DFT results

Zr4CoPd [P4/mcc, no. 124] by HSE06 => near-Fermi-level density of states (DOS, window half-width ≈ 0.4 eV) 0.814 states/eV per atom
Mg2La3Ag [C2/m, no. 12], Hf dopant on a La site (next to 4 Ag, 6 La and 4 Mg), 1 of 12 replaced by PBEsol => near-Fermi-level density of states (DOS, window half-width ≈ 0.4 eV) 1.046 states/eV per atom
Sc3NiAu2 [P-3m1, no. 164] by rVV10 => near-Fermi-level density of states (DOS, window half-width ≈ 0.4 eV) 0.853 states/eV per atom
Ti3AuN [Cmcm, no. 63], C dopant on a N site, 1 of 6 replaced by vdW-DF => near-Fermi-level density of states (DOS, window half-width ≈ 0.4 eV) 0.797 states/eV per atom
CoZnO2 [Pc], neutral Co-on-Zn antisite, 32-atom cell by PBEsol => near-Fermi-level density of states (DOS, window half-width ≈ 0.4 eV) 0.509 states/eV per atom, spin polarization near EF -9.91 %, total spin magnetic moment of the cell 2.974 μ_B, maximum site-projected spin moment 2.152 μ_B
MgPt6Pd [Fm-3m], neutral Pd vacancy, 32-atom cell by HSE06 => near-Fermi-level density of states (DOS, window half-width ≈ 0.4 eV) 0.708 states/eV per atom
Ti4MoRu3 [P4/mmm, no. 123], neutral Ru-on-Ti antisite (next to 4 Mo and 4 Ru), 32-site supercell by PBEsol => near-Fermi-level density of states (DOS, window half-width ≈ 0.4 eV) 0.519 states/eV per atom
Ba2Au6Ge3 [P31m, no. 157], neutral Ge vacancy, 33-site supercell by r2SCAN => near-Fermi-level density of states (DOS, window half-width ≈ 0.4 eV) 0.346 states/eV per atom
Ba2Au3Si [Pmm2, no. 25] by r2SCAN => near-Fermi-level density of states (DOS, window half-width ≈ 0.4 eV) 0.523 states/eV per atom
Nb2Mo3 [P4/mmm], neutral Mo vacancy (site 4 of 4), 40-atom cell by r2SCAN => near-Fermi-level density of states (DOS, window half-width ≈ 0.4 eV) 0.663 states/eV per atom
Nb3Mo5 [Im-3m], Ti substituting for Nb, 1 in 12 by HSEsol => near-Fermi-level density of states (DOS, window half-width ≈ 0.4 eV) 0.481 states/eV per atom
HfTi3N [Pmn21, no. 31], neutral N vacancy, 30-site supercell by HSE06 => near-Fermi-level density of states (DOS, window half-width ≈ 0.4 eV) 0.486 states/eV per atom